Simulation summary

crystal	space group	case	theory	remark	result
ordered Hf0.5Zr0.5O2	Pc	K interstitial migration, an ordered alloy, path: the lowest for long-range travel along one line, charge +1	PBEsol	a rival form or path lies close; not checked against measurements	migration volume ΔVm = ∂Em/∂P 2.1 Å³; biaxial strain sensitivity of the activation energy for migration, (001) plane, tension positive 67 meV/%; strain derivative of the migration barrier for uniaxial stress along [100] (tensile strain positive) 47 meV/%
w-aluminum nitride	-	Ge–vacancy pair moving on the Al sublattice, path: the lowest for long-range travel within one plane, charge -2	PBEsol	a rival form or path lies close; not checked against measurements	migration volume ΔVm = ∂Em/∂P -1.7 Å³; biaxial strain sensitivity of the activation energy for migration, (001) plane, tension positive 91 meV/%; lower limit over orientations of the slope of hopping barrier versus tensile strain, uniaxial loading along [100] -22 meV/%; highest change in migration barrier per unit tensile strain over all orientations, uniaxial stress along [100] 139 meV/%
beta-gallium oxide	C2/m	As interstitial migration, path: the lowest for long-range travel along one line, charge +3	r2SCAN	a rival form or path lies close; not checked against measurements	migration volume ΔVm = ∂Em/∂P -6.8 Å³; biaxial strain sensitivity of the activation energy for migration, (001) plane, tension positive 362 meV/%; strain derivative of the migration barrier for uniaxial stress along [100] (tensile strain positive) 110 meV/%
hexagonal lanthanum oxide	-	N–vacancy pair moving on the O sublattice, path: the lowest for long-range travel within one plane, charge -1	HSE06	a rival form or path lies close; not checked against measurements	migration volume ΔVm = ∂Em/∂P 3.8 Å³; biaxial strain sensitivity of the activation energy for migration, (001) plane, tension positive 25 meV/%; lower limit over orientations of the slope of hopping barrier versus tensile strain, uniaxial loading along [100] -5 meV/%; highest change in migration barrier per unit tensile strain over all orientations, uniaxial stress along [100] 23 meV/%
alpha-germanium	-	Hf interstitial migration, path: the lowest for long-range travel, charge +2	r2SCAN	this method missed its lab check	migration volume ΔVm = ∂Em/∂P 12.7 Å³; biaxial strain sensitivity of the activation energy for migration, (001) plane, tension positive -74 meV/%; lower limit over orientations of the slope of hopping barrier versus tensile strain, uniaxial loading along [110] -42 meV/%; highest change in migration barrier per unit tensile strain over all orientations, uniaxial stress along [110] -30 meV/%
ferroelectric orthorhombic hafnium oxide	-	P interstitial migration, path: the lowest for long-range travel along one line, charge -1	r2SCAN	a rival form or path lies close; not checked against measurements	migration volume ΔVm = ∂Em/∂P -2.2 Å³; biaxial strain sensitivity of the activation energy for migration, (001) plane, tension positive 128 meV/%; strain derivative of the migration barrier for uniaxial stress along [100] (tensile strain positive) 45 meV/%
cubic diamond (carbon)	-	Mg interstitial migration, path: the lowest for long-range travel, charge +2	PBEsol	the same calculation in r2SCAN missed its lab check	migration volume ΔVm = ∂Em/∂P 1.3 Å³; biaxial strain sensitivity of the activation energy for migration, (001) plane, tension positive -64 meV/%; lower limit over orientations of the slope of hopping barrier versus tensile strain, uniaxial loading along [110] -169 meV/%; highest change in migration barrier per unit tensile strain over all orientations, uniaxial stress along [110] 105 meV/%
diamond cubic silicon	-	S interstitial migration, path: the lowest for long-range travel, charge 0	PBEsol	the same calculation in r2SCAN missed its lab check	migration volume ΔVm = ∂Em/∂P -1.0 Å³; strain derivative of the migration barrier for biaxial strain in the (001) plane (tensile positive), minimum over orientations -90 meV/%; strain derivative of the migration barrier for biaxial strain in the (001) plane (tensile positive), maximum over orientations 200 meV/%; lower limit over orientations of the slope of hopping barrier versus tensile strain, uniaxial loading along [110] -47 meV/%; highest change in migration barrier per unit tensile strain over all orientations, uniaxial stress along [110] 125 meV/%
wurtzite zinc oxide	-	Co interstitial migration, path: the lowest for long-range travel within one plane, charge +2	DD-r2SCAN	a rival form or path lies close; not checked against measurements	migration volume ΔVm = ∂Em/∂P 7.3 Å³
α-alumina	-	C–vacancy pair moving on the O sublattice, path: the lowest for long-range travel, charge -2	HSE06	a rival form or path lies close; not checked against measurements	migration volume ΔVm = ∂Em/∂P 3.5 Å³; biaxial strain sensitivity of the activation energy for migration, (001) plane, tension positive -78 meV/%; lower limit over orientations of the slope of hopping barrier versus tensile strain, uniaxial loading along [100] -66 meV/%; highest change in migration barrier per unit tensile strain over all orientations, uniaxial stress along [100] 10 meV/%
fcc aluminum	-	He interstitial migration, path: the lowest for long-range travel	PBEsol	a rival form or path lies close; this method missed its lab check	migration volume ΔVm = ∂Em/∂P 2.5 Å³; strain derivative of the migration barrier for biaxial strain in the (111) plane (tensile positive), minimum over orientations -65 meV/%; strain derivative of the migration barrier for biaxial strain in the (111) plane (tensile positive), maximum over orientations 2 meV/%; strain derivative of the migration barrier for uniaxial stress along [100] (tensile strain positive) -4 meV/%
3C-silicon carbide	F-43m	Ca interstitial migration, path: the lowest for long-range travel, charge +2	r2SCAN	a rival form or path lies close; not checked against measurements	migration volume ΔVm = ∂Em/∂P 1.0 Å³; strain derivative of the migration barrier for biaxial strain in the (001) plane (tensile positive), minimum over orientations -20 meV/%; strain derivative of the migration barrier for biaxial strain in the (001) plane (tensile positive), maximum over orientations -17 meV/%; lower limit over orientations of the slope of hopping barrier versus tensile strain, uniaxial loading along [110] -126 meV/%; highest change in migration barrier per unit tensile strain over all orientations, uniaxial stress along [110] 108 meV/%
hcp ruthenium	P6_3/mmc	Al–vacancy pair moving on the Ru sublattice, path: the lowest for long-range travel	r2SCAN	a rival form or path lies close; the same calculation in PBEsol missed its lab check	migration volume ΔVm = ∂Em/∂P 1.7 Å³; biaxial strain sensitivity of the activation energy for migration, (001) plane, tension positive -86 meV/%; lower limit over orientations of the slope of hopping barrier versus tensile strain, uniaxial loading along [100] -66 meV/%; highest change in migration barrier per unit tensile strain over all orientations, uniaxial stress along [100] 26 meV/%
wurtzite gallium nitride	P6_3mc	O–vacancy pair moving on the N sublattice, path: the lowest for long-range travel within one plane, charge +2	PBEsol	the pair may not be bound; a rival form or path lies close; not checked against measurements	migration volume ΔVm = ∂Em/∂P 5.3 Å³; biaxial strain sensitivity of the activation energy for migration, (001) plane, tension positive -102 meV/%; lower limit over orientations of the slope of hopping barrier versus tensile strain, uniaxial loading along [100] -49 meV/%; highest change in migration barrier per unit tensile strain over all orientations, uniaxial stress along [100] -27 meV/%
monoclinic zirconia	P2_1/c	Sn interstitial migration, path: the lowest for long-range travel along one line, charge 0	HSE06	a rival form or path lies close; not checked against measurements	migration volume ΔVm = ∂Em/∂P 9.5 Å³; biaxial strain sensitivity of the activation energy for migration, (001) plane, tension positive -100 meV/%; strain derivative of the migration barrier for uniaxial stress along [100] (tensile strain positive) -63 meV/%
zinc-blende SiGe	F-43m	Li migration by the interstitial mechanism, an ordered alloy, path: the lowest for long-range travel, charge +1	r2SCAN	a rival form or path lies close; not checked against measurements	migration volume ΔVm = ∂Em/∂P 3.0 Å³; biaxial strain sensitivity of the activation energy for migration, (001) plane, tension positive -20 meV/%; lower limit over orientations of the slope of hopping barrier versus tensile strain, uniaxial loading along [110] -21 meV/%; highest change in migration barrier per unit tensile strain over all orientations, uniaxial stress along [110] 1 meV/%
cubic Sc2O3	Ia-3	B migration by the interstitial mechanism, path: the lowest for long-range travel, charge +3	PBEsol	a rival form or path lies close; not checked against measurements	migration volume ΔVm = ∂Em/∂P -2.6 Å³; strain derivative of the migration barrier for biaxial strain in the (001) plane (tensile positive), minimum over orientations -70 meV/%; strain derivative of the migration barrier for biaxial strain in the (001) plane (tensile positive), maximum over orientations 109 meV/%; lower limit over orientations of the slope of hopping barrier versus tensile strain, uniaxial loading along [110] -35 meV/%; highest change in migration barrier per unit tensile strain over all orientations, uniaxial stress along [110] 102 meV/%
face-centered cubic iridium	-	B interstitial migration, path: the lowest for long-range travel	r2SCAN	the same calculation in PBEsol missed its lab check	migration volume ΔVm = ∂Em/∂P 3.1 Å³; strain derivative of the migration barrier for biaxial strain in the (111) plane (tensile positive), minimum over orientations -325 meV/%; strain derivative of the migration barrier for biaxial strain in the (111) plane (tensile positive), maximum over orientations -39 meV/%; strain derivative of the migration barrier for uniaxial stress along [100] (tensile strain positive) -33 meV/%
alpha-quartz germanium dioxide	P3_121	N interstitial migration, path: the lowest for long-range travel, charge -1	PBEsol	a rival form or path lies close; not checked against measurements	migration volume ΔVm = ∂Em/∂P -10.8 Å³; biaxial strain sensitivity of the activation energy for migration, (001) plane, tension positive 57 meV/%; lower limit over orientations of the slope of hopping barrier versus tensile strain, uniaxial loading along [100] 0 meV/%; highest change in migration barrier per unit tensile strain over all orientations, uniaxial stress along [100] 42 meV/%
Rh	Fm-3m	H migration by the interstitial mechanism, path: the lowest for long-range travel	RPBE	the same calculation in PBEsol missed its lab check	migration volume ΔVm = ∂Em/∂P 1.4 Å³; strain derivative of the migration barrier for biaxial strain in the (111) plane (tensile positive), minimum over orientations -72 meV/%; strain derivative of the migration barrier for biaxial strain in the (111) plane (tensile positive), maximum over orientations -17 meV/%; strain derivative of the migration barrier for uniaxial stress along [100] (tensile strain positive) -8 meV/%
C54 titanium disilicide	-	O interstitial migration, path: the lowest for long-range travel along one line	PBEsol	a rival form or path lies close; not checked against measurements	migration volume ΔVm = ∂Em/∂P 2.0 Å³; biaxial strain sensitivity of the activation energy for migration, (001) plane, tension positive -125 meV/%; strain derivative of the migration barrier for uniaxial stress along [100] (tensile strain positive) -8 meV/%
theta-tantalum nitride	P-6m2	B interstitial migration, path: the lowest for long-range travel within one plane	r2SCAN	a rival form or path lies close; not checked against measurements	migration volume ΔVm = ∂Em/∂P -2.9 Å³; biaxial strain sensitivity of the activation energy for migration, (001) plane, tension positive 144 meV/%; lower limit over orientations of the slope of hopping barrier versus tensile strain, uniaxial loading along [100] -51 meV/%; highest change in migration barrier per unit tensile strain over all orientations, uniaxial stress along [100] 241 meV/%
zinc-blende GaAs	F-43m	F migration by the interstitial mechanism, path: the lowest for long-range travel, charge -1	HSE06	the same calculation in r2SCAN missed its lab check	migration volume ΔVm = ∂Em/∂P 1.0 Å³; biaxial strain sensitivity of the activation energy for migration, (001) plane, tension positive -5 meV/%; lower limit over orientations of the slope of hopping barrier versus tensile strain, uniaxial loading along [110] -29 meV/%; highest change in migration barrier per unit tensile strain over all orientations, uniaxial stress along [110] 23 meV/%
copper (Cu)	Fm-3m	Zn–vacancy pair moving on the Cu sublattice, path: the lowest for long-range travel	PBEsol	a rival form or path lies close; this method missed its lab check	migration volume ΔVm = ∂Em/∂P 1.6 Å³; strain derivative of the migration barrier for biaxial strain in the (111) plane (tensile positive), minimum over orientations -24 meV/%; strain derivative of the migration barrier for biaxial strain in the (111) plane (tensile positive), maximum over orientations -18 meV/%; lower limit over orientations of the slope of hopping barrier versus tensile strain, uniaxial loading along [100] -62 meV/%; highest change in migration barrier per unit tensile strain over all orientations, uniaxial stress along [100] 29 meV/%